DFT results

According to r2SCAN+rVV10, quasi-harmonic to first order, rhombohedral SbSiTe3 (space group R-3, no. 148) has a thermal expansion coefficient along the c axis at 300 K calculated with r2SCAN of 15.6 ×10⁻⁶ K⁻¹.